First-principles data

PET-MAD-S 1.6 (machine-learned potential) predicts that AlBAs₂ (No. 156) (remark: doubtful: it includes the strain energy of another functional's geometry) has a formation energy of 0.2 eV per atom.
PBE+D3(BJ) gives WZrS₃Se (No. 156) a formation energy of -1.1 eV per atom.
PET-OMAD-S (machine-learned potential) predicts that CdSnPBi (No. 160) has a formation energy of 0.0 eV per atom.
DFT-PBEsol gives a sheet of Bi2Se3 a formation energy of -0.4 eV per atom.
DFT-PBE gives CuCd₂GaS₄ (No. 121) a formation energy of -0.6 eV per atom.
PBE+D3 gives In2AlSb2As (P3m1) a formation energy of -0.2 eV per atom.
PET-OMat-S+D3(BJ) (machine-learned potential) predicts that Al2SeS (R3m) has a formation energy of -0.8 eV per atom.
PW91 gives A-type Lu2O3 (P-3m1) (remark: doubtful: it includes the strain energy of another functional's geometry) a formation energy of -3.5 eV per atom. Experiment gives Lu2O3 (cubic, Ia-3) a formation enthalpy of -1878.2 kJ/mol (298 K).